Within GGA-PBE, a two-dimensional structure of ordered Hg0.5Zn0.5Br2 is found to have an E_vac − E_VBM of 6.88 eV.
A two-dimensional structure of ScBiSe2Te was studied in HSE (remark: doubtful), where its E_vac − E_VBM equals 6.69 eV.
Within PBE+D3(BJ), a two-dimensional structure of ordered In0.5Ga0.5S (remark: doubtful) is found to have an E_vac − E_VBM of 6.55 eV.
A sheet of W2MoS6 was studied in HSE, where its E_vac − E_VBM equals 6.17 eV.
Within HSEsol, a two-dimensional structure of ordered GeS1.5Se0.5 (remark: doubtful: the step to a band edge, which was taken from another method's bands, may not hold here) is found to have an E_vac − E_VBM of 6.32 eV.
A two-dimensional structure of BiSc3Se3Te3 was studied in GGA-PBEsol (remark: doubtful), where its E_vac − E_VBM equals 5.87 eV.
A two-dimensional structure of In2Se3 was studied in MS2, where its E_vac − E_VBM equals 6.44 eV.
A sheet of SnS2 was studied in GGA-PBE, where its E_vac − E_VBM equals 6.81 eV.
Within r²SCAN, a two-dimensional structure of SnO is found to have an E_vac − E_VBM of 5.79 eV.
A sheet of ZrSnS2Se2 (-3% biaxial strain in its plane) was studied in HSE (remark: doubtful), where its E_vac − E_VBM equals 6.18 eV.
Within r²SCAN, a sheet of NbS2Cl2 (on the lattice of NbS2Br2) is found to have an E_vac − E_VBM of 5.96 eV.
A sheet of Bi2Te2Se (-1% biaxial strain in its plane) was studied in r2SCAN+D3(BJ), where its E_vac − E_VBM equals 5.53 eV.
Within GGA-PBE, a two-dimensional structure of MoO2Br2 (under an in-plane biaxial strain of +1%) is found to have an E_vac − E_VBM of 7.02 eV.
Within LAK, a two-dimensional structure of Bi5SbS9 (remark: doubtful) is found to have an E_vac − E_VBM of 6.44 eV.
A two-dimensional structure of SnSe was studied in DFT-LDA, where its E_vac − E_VBM equals 4.39 eV.
Within r²SCAN, a two-dimensional structure of MoSSe (under an in-plane biaxial strain of +6%) (remark: doubtful) is found to have an E_vac − E_VBM of 5.38 eV.
Within r2SCAN+D3(BJ), a two-dimensional structure of ordered GaSe0.5S0.5 (remark: doubtful) is found to have an E_vac − E_VBM of 6.24 eV.
A sheet of TeMoO6 (+1.5% biaxial strain in its plane) was studied in GGA-PBEsol (remark: doubtful), where its E_vac − E_VBM equals 7.69 eV.
A two-dimensional structure of WCrO6 (at the lattice parameters of WMoO6) was studied in GGA-PBEsol (remark: doubtful), where its E_vac − E_VBM equals 8.89 eV.
Within GGA-PBEsol, a sheet of ScTeCl is found to have an E_vac − E_VBM of 6.98 eV.
Within HSE03, a sheet of TiSn2S6 (+1.5% biaxial strain in its plane) is found to have an E_vac − E_VBM of 6.94 eV.
Within GGA-PBE, a two-dimensional structure of ordered InSe0.5S0.5 (under an in-plane biaxial strain of -2%) (remark: doubtful) is found to have an E_vac − E_VBM of 6.34 eV.
A two-dimensional structure of ordered PbSnI3.5Br0.5 (under an in-plane biaxial strain of +2%) was studied in HSE, where its E_vac − E_VBM equals 6.74 eV.
Within RPBE, a two-dimensional structure of ordered MoSSe0.5Te0.5 (remark: doubtful) is found to have an E_vac − E_VBM of 4.67 eV.
Within GGA-PBEsol, a sheet of HfSnS4 is found to have an E_vac − E_VBM of 6.52 eV.
A sheet of InGe2SbS5 was studied in BLYP (remark: doubtful), where its E_vac − E_VBM equals 5.22 eV.
Within HSE, a two-dimensional structure of TlGaTe2 (remark: doubtful) is found to have an E_vac − E_VBM of 5.58 eV.
A two-dimensional structure of ordered Hg0.5Zn0.5Cl2 was studied in DFT-LDA, where its E_vac − E_VBM equals 7.66 eV.
Within SCAN, a sheet of GeSnI4 is found to have an E_vac − E_VBM of 6.06 eV.
Within GGA-PBE, a two-dimensional structure of MnI2 (at the lattice parameters of MgI2) is found to have an E_vac − E_VBM of 5.48 eV.
Within GGA-PBE, a sheet of TlI (+0.5% biaxial strain in its plane) is found to have an E_vac − E_VBM of 5.38 eV.
A two-dimensional structure of Tl2O (under an in-plane biaxial strain of +3%) was studied in PBE+SOC, where its E_vac − E_VBM equals 4.49 eV.